Simulation summary

gas-phase dissociative electron attachment e⁻ + GaCl(OEt) → GaCl⁻ + OEt; ωB97M-V//ωB97X-D3(BJ) (remark: not checked against measurements; a structure keeps a stray imaginary mode); thermochemical threshold at 0 K 1.18 eV
gas-phase dissociative electron attachment e⁻ + SeMe(SMe) → Se(SMe) + CH3⁻; PBE0-D3(BJ)//ωB97X-D3(BJ) (remark: not checked against measurements); thermochemical threshold at 0 K 2.31 eV
gas-phase dissociative ionization e⁻ + RuCp(SiH3)(CO) → RuCp(CO) + SiH3⁺ + 2 e⁻; r2SCAN-D4//ωB97X-D3(BJ) (remark: not checked against measurements); thermochemical threshold at 0 K 11.73 eV
gas-phase reaction e + C2F3Br → CFBrCF + F⁺ + 2e, parent molecule: bromotrifluoroethylene; B2GP-PLYP-D3(BJ)//ωB97X-D3(BJ) (remark: this method's mean absolute error is over its lab check's limit); thermochemical threshold at 0 K 22.72 eV
the gas-phase dissociative electron attachment e⁻ + SeO2(OH) → SeO(OH) + O⁻; CCSD(T)//ωB97X-D3(BJ) (remark: not checked against measurements); thermochemical threshold at 0 K 1.18 eV
the gas-phase ion-pair formation e⁻ + CH2FCF2 → C2HF3⁺ + H⁻ + e⁻, parent molecule: 1,1,2-trifluoroethyl radical; ωB97M-V//ωB97X-D3(BJ) (remark: not checked against measurements); thermochemical threshold at 0 K 10.86 eV
electron-impact fragmentation of AlHFCl gas into the cation AlHCl⁺ and the atomic anion F⁻; PBE0-D3(BJ)//ωB97X-D3(BJ) (remark: not checked against measurements); thermochemical threshold at 0 K 10.77 eV
the gas-phase ion-pair formation e⁻ + BOCl → BCl⁺ + O⁻ + e⁻; B2GP-PLYP-D3(BJ)//ωB97X-D3(BJ) (remark: not checked against measurements); thermochemical threshold at 0 K 16.64 eV
ScH2⁺ + OH⁻ channel in the electron-impact ion-pair dissociation of gas-phase ScH2(OH); B2GP-PLYP-D3(BJ)//ωB97X-D3(BJ) (remark: not checked against measurements; a ground state's spin is unsure); thermochemical threshold at 0 K 10.68 eV
gas-phase electron-impact dissociative ionization e + SOF4 → SF4⁺ + O + 2e; PBE0-D3(BJ)//ωB97X-D3(BJ) (remark: not checked against measurements); thermochemical threshold at 0 K 15.20 eV
dissociative attachment process e + RuO2Br2 → O⁻ + RuOBr2 in the gas phase; B2GP-PLYP-D3(BJ)//ωB97X-D3(BJ) (remark: not checked against measurements; a ground state's spin is unsure); thermochemical threshold at 0 K 2.93 eV
gas-phase reaction e + LuOF → LuO + F⁺ + 2e; PBE0-D3(BJ)//ωB97X-D3(BJ) (remark: not checked against measurements); thermochemical threshold at 0 K 22.97 eV
gas-phase LaCl3⁺ production via e⁻ + LaCl3(AsH3) → LaCl3⁺ + AsH3 + 2e⁻; B2GP-PLYP-D3(BJ)//ωB97X-D3(BJ) (remark: not checked against measurements); thermochemical threshold at 0 K 10.86 eV
gas-phase dissociative ionization e⁻ + InMe(NiPr2) → InMe⁺ + NiPr2 + 2 e⁻; B2GP-PLYP-D3(BJ)//ωB97X-D3(BJ) (remark: not checked against measurements); thermochemical threshold at 0 K 8.40 eV
gas-phase dissociative ionization e⁻ + Zn(EtCp) → Zn + EtCp⁺ + 2 e⁻; ωB97M-V//ωB97X-D3(BJ) (remark: not checked against measurements; a ground state's spin is unsure); thermochemical threshold at 0 K 8.48 eV
gas-phase dissociative ionization e⁻ + ZrMe(OMe) → Zr(OMe) + CH3⁺ + 2 e⁻; B2GP-PLYP-D3(BJ)//ωB97X-D3(BJ) (remark: not checked against measurements; a ground state's spin is unsure; spin-contaminated); thermochemical threshold at 0 K 12.54 eV